formula  case  theory  calculated energy of the lowest unoccupied state relative to the highest occupied state [eV]
stannite Cu2CdGeTe4  Si_Te, 1 out of 16  HSE06 hybrid DFT  0.000